First-principles data

AuCu4 (space group I4/mmm) / PET-MAD-S 1.6 (machine-learned potential) (remark: without LO-TO splitting) / highest phonon wavenumber at q = 0 (without LO–TO splitting): 225 cm^-1
Li2SiSe3 (space group Cc) / DFT-r2SCAN (remark: doubtful) / m_h* (harmonic average over directions): 0.754 m_e
Cs4KF5 (space group I4) / PET-MAD-S 1.6 (machine-learned potential) / elastic modulus C44: 4.76 GPa / Poisson's ratio from the Hill-averaged bulk and shear moduli: 0.334 / v_L (polycrystal): 2.908 km s⁻¹ / polycrystalline shear wave velocity: 1.450 km s⁻¹ / Θ_D (elastic): 164.7 K
BaSiCl5F (space group I4mm) / PET-MAD-S 1.6+D3(BJ) (machine-learned potential) (remark: doubtful: the cell and its end members may not have kept one structure) / mixing energy relative to BaSiF6 and BaSiCl6 in the Fm-3m structure: -6.357 meV atom⁻¹
D022 TaAl3, +2% biaxial strain in the (001) plane, other dimensions held / DFT-PBEsol / density of electronic states g(E) within roughly 0.2 eV on either side of the Fermi level: 0.180 states/eV per atom / Fermi velocity averaged over the Fermi surface: 3.146 10⁵ m/s / E_strained − E_unstrained: 13.32 meV atom⁻¹ / direction-averaged in-plane stress σ_ip (positive for tension): 6.517 GPa
NaAgLiSb (space group P63mc), +1% biaxial strain in the (0001) plane, other dimensions held / DFT-r2SCAN (remark: doubtful) / softest optical mode frequency at q = 0 (negative if unstable): 24.91 cm^-1
TaNbAsSb (space group Pmm2) / DFT-PBEsol / bulk modulus B: 161 GPa
1T-TiS2 (space group P-3m1), +2.4% shear strain between [1-100] and [11-20] / DFT (LDA) / density of electronic states g(E) within roughly 0.2 eV on either side of the Fermi level: 0.186 states/eV per atom / Fermi velocity averaged over the Fermi surface: 2.879 10⁵ m/s / E_strained − E_unstrained: 1.951 meV atom⁻¹ / shear stress component: 1.518 GPa